crystal  symmetry  case  method  remark  result
Cl4Cs2I2Pd  I4/mmm  -  r2SCAN+rVV10  -  density 4.43 g/cm³; energy above competing phases -27 meV/atom; cohesive energy 2.94 eV/atom
AgCu2TaTe4  P-42m  temperature: 300  r2SCAN  -  lattice thermal conductivity in its best direction at 300 K by the Boltzmann equation in r2SCAN 3.87 W/(m K); mean lattice thermal conductivity with one isotope of each element at 300 K by the Boltzmann equation in r2SCAN 3.43 W/(m K); share of the heat-carrying phonons' scattering that is by four-phonon collisions at 300 K by the Boltzmann equation in r2SCAN 10.6 %; free path beyond which half of the heat is carried at 300 K by the Boltzmann equation in r2SCAN 90.5 nm; lattice thermal conductivity along a at 300 K by the Boltzmann equation in r2SCAN 3.87 W/(m K); lattice thermal conductivity along b at 300 K by the Boltzmann equation in r2SCAN 3.87 W/(m K)
CuScSe2  P3m1  temperature: 300  r2SCAN  -  lattice thermal conductivity along c at 300 K by the Boltzmann equation in r2SCAN 2.76 W/(m K)
Hf5N4  I4/m  -  r2SCAN  the magnetic order is undecided  net moment 0.03 μB/atom
Ta5AlSb2  I4/mcm  (101) surface  PBEsol  -  work function 4.40 eV
AgB2Mg2  R-3m  -  r2SCAN  -  phonon-limited resistivity at 300 K along the best direction in r2SCAN 7.84 μΩ cm; ratio of the highest to the lowest resistivity by direction in r2SCAN 1.20; phonon-limited resistivity at 77 K by Ziman's formula in r2SCAN 1.01 μΩ cm; rise of the phonon-limited resistivity with temperature at 300 K 0.462 % per K; Drude lifetime of the electrons at 300 K in r2SCAN 13.1 fs; plasma energy in r2SCAN 6.70 eV
BCLi2  R3m  -  PBEsol  -  volume 9.8 Å³/atom
CrLu2O8Th  P-42m  -  r2SCAN  -  bulk modulus 159 GPa
Al3Ga5O16Zn4  R-3m  wavelength: 213, thickness: 1000, diameter: 30, bias: 2, gap: HSE06, bands: hse06  AMSET (on HSE06's bands)  -  mobility of electrons in the photodiode 267.3 cm²/(V s); mobility of holes in the photodiode 21.1 cm²/(V s)
AgB2CuSe4  I-4  temperature: 900, bands: hse06, carriers: electrons, doping: 19  AMSET without the carriers' screening of phonons (r2SCAN's bands fitted to HSE06's, with spin-orbit coupling)  -  share of polar phonons in the pure crystal's scattering of electrons at 900 K 91 %; rate at which polar phonons scatter electrons in the pure crystal at 900 K 70.0 per ps; Seebeck coefficient with 10¹⁹ electrons per cm³ at 900 K by AMSET -399 μV/K
delafossite AgAlO2  R-3m  -  r2SCAN+rVV10  -  energy of formation -2.24 eV/atom
InTe2Y  R-3m  -  HSE06  -  computed band gap 0.23 eV
PaTiU  P-3m1  -  r2SCAN  -  net moment 0.00 μB/atom
KAuH3  P4/mbm  -  DD-r2SCANH with spin-orbit coupling  -  excess of the least direct gap over the band gap by DD-r2SCANH 0.04 eV
AgBr6CuHgZn  C2  -  r2SCAN  -  electronic permittivity by r2SCAN 4.22
As2Ba2CaF4Mg2  I4/mmm  wavelength: 193  HSE06 with independent particles  -  absorption coefficient at 193 nm on HSE06's bands 124.10 per μm; electronic permittivity by independent particles on HSE06's bands 4.95